{"formula": "SnSi2", "sg": "No. 156", "case": "(0001) in-plane biaxial strain of -1.2%", "xc": "DFT-PBE", "remark": "doubtful", "energy relative to the unstrained cell [meV/atom]": 3.374}
{"formula": "cubic diamond (C)", "case": "+4.5% [001] uniaxial strain, lateral dimensions fixed", "xc": "PET-MAD-S 1.6 (machine-learned potential)", "energy relative to the unstrained cell [meV/atom]": 35.00, "uniaxial stress, positive in tension [GPa]": 43.96}
{"formula": "Re3N", "sg": "No. 187", "case": "(11-20) in-plane biaxial strain of +1%", "xc": "PET-OMAD-S (machine-learned potential)", "energy relative to the unstrained cell [meV/atom]": 5.367, "mean in-plane stress, positive in tension [GPa]": 7.122}
{"formula": "ordered CdSe0.75Te0.25", "sg": "No. 8", "case": "shear strain of +2.25% between the [010] and [100] directions", "xc": "PET-OMAD-S (machine-learned potential)", "energy relative to the unstrained cell [meV/atom]": 0.475, "shear stress [GPa]": 0.226}
{"formula": "ordered Ga0.5Al0.5As", "sg": "No. 156", "case": "(0001) in-plane biaxial strain of -2.4%", "xc": "PET-OMat-S (machine-learned potential)", "energy relative to the unstrained cell [meV/atom]": 13.43, "mean in-plane stress, positive in tension [GPa]": -3.940}
{"formula": "ScGaO3", "sg": "No. 194", "case": "+2% [0001] uniaxial strain, lateral dimensions fixed", "xc": "DFT-PBEsol", "energy relative to the unstrained cell [meV/atom]": 3.354, "uniaxial stress, positive in tension [GPa]": 5.281}
{"formula": "CdHgSeTe", "sg": "No. 25", "case": "(001) in-plane biaxial strain of -1%", "xc": "PBEsol+SOC", "energy relative to the unstrained cell [meV/atom]": 0.877, "mean in-plane stress, positive in tension [GPa]": -0.421}
{"formula": "CrTi2HfN4", "sg": "No. 47", "case": "(001) in-plane biaxial strain of +2%", "xc": "MACE-MPA-0 (machine-learned potential)", "energy relative to the unstrained cell [meV/atom]": 9.005, "mean in-plane stress, positive in tension [GPa]": 7.117}
{"formula": "SnSi2Ge3", "sg": "No. 9", "case": "(001) in-plane biaxial strain of +0.75%", "xc": "DFT-PBE", "energy relative to the unstrained cell [meV/atom]": 1.193, "mean in-plane stress, positive in tension [GPa]": 1.126}
{"formula": "Rb2InCuCl6", "sg": "No. 225", "case": "(001) in-plane biaxial strain of -1.2%", "xc": "PET-OMAD-S (machine-learned potential)", "energy relative to the unstrained cell [meV/atom]": 1.023, "mean in-plane stress, positive in tension [GPa]": -0.611}
{"formula": "Sn3SSe5", "sg": "No. 156", "case": "under uniaxial strain of -4.5% in the [0001] direction", "xc": "PBE+D3(BJ)", "energy relative to the unstrained cell [meV/atom]": 5.283, "uniaxial stress, positive in tension [GPa]": -1.435}
{"formula": "Li3N", "sg": "P6/mmm", "case": "+0.5% biaxial strain in the (0001) plane", "xc": "PET-OMAD-S+D3(BJ) (machine-learned potential)", "energy relative to the unstrained cell [meV/atom]": 0.230, "mean in-plane stress, positive in tension [GPa]": 0.706}